Calculated properties

amorphous HfO2 with 6.7 OH per nm², C atom (in a molecule with no bond to the surface; bonded to 2 H and 2 C; one of 2 alike) of intact adsorbed Ru(EtCp)2, coverage 0.84 per nm² | PBEsol ΔSCF on r2SCAN+rVV10 geometries (remark: its lab check passed, but had no case like this; one small patch, and a learned potential made the glass) | core-level C 1s binding energy (from the vacuum level of the adsorbate-free surface, calibrated to one measured line) 289.66 eV
a layer of atomic H on the Si-terminated Mo3Si(110) surface, 10.3 H atoms/nm² | RPBE on rescaled rev-vdW-DF2 geometries (remark: the same calculation in rev-vdW-DF2 missed its lab check on pure metals) | mean adsorption energy per H atom (H taken from gaseous ½ H2, negative if exothermic) -0.02 eV
Ge dangling bond (backed by three Si) with N in place of the Ge near the interface of SiO2 on relaxed Si0.75Ge0.25(001), at a depth of 0.6 Å in the Si0.75Ge0.25 from interface 2 | HSE06 hybrid DFT (remark: one site in one model; not checked against measurements) | passivation reaction energy (negative if exothermic) exchanging atoms with N2 molecules and Ge (Fermi level at mid-gap of Si0.75Ge0.25) -1.09 eV
added rhodium atom in amorphous SiO2 of normal density made by bond switching, charge state q = +2, electron chemical potential at midgap, average over the cells' most stable sites | r2SCAN meta-GGA (remark: not checked against measurements; the glass is a bond-switching model) | solution energy (against bulk Rh) 6.06 eV | solution energy (against a free Rh atom) 0.65 eV
24-formula-unit anatase TiO2 cell containing 2 Ga_Ti and 1 oxygen vacancy (V_O), lowest-energy config. found, stress = 0, SG Pm, ideal anatase axes a ≤ b | DFT-LDA (remark: the same calculation in r2SCAN+rVV10 missed its lab check) | soft-mode frequency along a 249 cm-1 | soft-mode frequency along b 241 cm-1 | soft-mode frequency along c 337 cm-1 | soft-mode share of the ionic permittivity along a 0.17 | soft-mode share of the ionic permittivity along b 0.37 | soft-mode share of the ionic permittivity along c 0.25
Ge-I, carbon-tin pair (C(Ge)–Sn(Ge)), lowest-energy configuration for each charge state | r2SCAN meta-GGA | relaxation volume (charge 0) -16.1 Å³ | slope of the formation energy with tensile biaxial strain in the (001) plane (charge 0) 94 meV/% | slope of the formation energy with tensile strain under uniaxial stress along [110] (charge 0, minimum over orientations) 42 meV/% | slope of the formation energy with tensile strain under uniaxial stress along [110] (charge 0, maximum over orientations) 50 meV/%
Cu in Fm-3m, Si-Ti complex formed by replacing two Cu atoms with one Si and one Ti, separated by 4.43 Å, their lattice sites by 4.37 Å, 2 host atoms adjacent to both, 108-site supercell | RPBE on rescaled r2SCAN geometries (remark: the same calculation in r2SCAN missed its lab check on indium's pairs in Cu and Ag) | binding energy (positive if they attract) 0.026 eV
reaction Al(CH3)2Cl* → Al(CH3)Cl* + CH3* on Al-terminated γ-TiAl(110) precovered with 6.6 I per nm², simulation cell of 1.37 nm² in the surface plane | harmonic transition-state theory on r2SCAN+rVV10//rev-vdW-DF2 (remark: the same calculation in rev-vdW-DF2 missed its lab check on clean surfaces' barriers; the surface itself rearranges; the layer rearranges into a higher form than its reference, and a lower one may exist; an adsorbed state may be short-lived; the saddle has no imaginary mode on a rigid slab; may include a further rebuilding of the surface; the slab's lower magnetic state isn't used; may be too fast, as any rise to the separated fragments isn't counted) | log10 of the forward rate constant in s⁻¹ (200 °C) -7.6 | log10 of the forward rate constant in s⁻¹ (300 °C) -4.5 | log10 of the forward rate constant in s⁻¹ (400 °C) -2.2
W in Pm-3n, carbon interstitial, minimum-energy position, 5 W around C, diamond as the C source | r2SCAN+rVV10 on rescaled r2SCAN geometries (remark: the same calculation in r2SCAN missed its lab check on heats of solution) | solution energy (without zero-point energy) 1.94 eV
cubic GaSb, substitutional silver impurity at the gallium site | r2SCAN+rVV10 with HSE06 band edges (remark: an unsure finite-size correction; spin-orbit coupling matters here, and is left out; less sure for a partly filled d or f shell; a charge may not be stable) | transition level above valence band (0/-1) 0.16 eV | transition level below conduction band (0/-1) 0.72 eV | transition level above valence band (-1/-2) 0.36 eV | transition level below conduction band (-1/-2) 0.52 eV
amorphous In-Zn-O with In:Zn = 1:5, O atom (neighbours Zn at 1.93 Å (which has 4 O), Zn at 1.95 Å (4 O), Zn at 1.99 Å (4 O), Zn at 2.04 Å (3 O); 2.34 Å from the defect) at an O vacancy holding one H (charge -1; as H on metal; the missing O was bonded to 1 In and 3 Zn; nearest metals Zn at 1.6 Å, Zn at 1.9 Å, In at 2.1 Å, Zn at 2.5 Å and Zn at 3.1 Å) | LAK on r2SCAN geometries (remark: such values missed their lab check; a learned potential made the glass; it may ionize in a larger cell; metals trap two of the electrons, and in HSE06 such forms are almost never as stable as charge +1) | quadrupole coupling C_Q of ¹⁷O -1.25 MHz | field-gradient asymmetry η 0.56
nearest-neighbor N_Se–N_Se pair on opposite sides of a free-standing 2H-MoSe2 monolayer | dielectric-dependent range-separated hybrid r2SCAN (remark: such values missed their lab check) | transition level above valence band (0/-1) 1.82 eV | transition level below conduction band (0/-1) 0.61 eV | transition level relative to the vacuum level (0/-1) -4.16 eV | transition level above valence band (-1/-2) 2.00 eV | transition level below conduction band (-1/-2) 0.43 eV | transition level relative to the vacuum level (-1/-2) -3.98 eV
hydroxylated α-Al2O3(0001), with 15.3 bridging OH per nm², band of the O-H stretch of hydrogen-bonded OH bonded to two Al (the higher in wavenumber of 2 such; one mode per cell) at the reacting site before the step O-H* + O-Hf(OH)3* → (O)2Hf(OH)2* + H2O (earlier: HfCl4 binds at O-H and loses Cl as HCl, then H2O replaces the grafted group's Cl with OH, releasing HCl (three times)), 1.4 nm² cell | rev-vdW-DF2 (remark: such values missed their lab check in r2SCAN+rVV10) | harmonic wavenumber 3532 cm-1
subsurface interstitial O under the Ni/Si-terminated NiSi(010) surface, axes b < a < c, the most weakly bound atom of an adsorbed layer of 10.4 O atoms/nm² (6 per cell), with the others left on the surface, most stable site 2.15 to 4.3 Å deep | rev-vdW-DF2 (remark: this method missed its lab check on pure metals) | energy relative to O on the surface 3.05 eV
ZB GaAs, platinum interstitial, minimum-energy geometry along the jump path | HSE06 hybrid DFT (remark: the same calculation in r2SCAN missed its lab check) | lowest principal value of the elastic dipole (positive if it expands the crystal) (charge 0) 7.4 eV | middle principal value of the elastic dipole (positive if it expands the crystal) (charge 0) 7.4 eV | highest principal value of the elastic dipole (positive if it expands the crystal) (charge 0) 7.7 eV
the gas-phase ligand exchange MoCp2Cl2 + AlCl3 → MoCpCl3 + AlCpCl2 | ωB97X-D3(BJ) (remark: spin-contaminated) | transition-state entropy at 298 K and 1 bar (relative to the separated reactants, singlet path, step 2 of 2) -189.9 J/(mol K) | zero-point contribution to the transition-state enthalpy (relative to the separated reactants, singlet path, step 2 of 2) -2.2 kJ/mol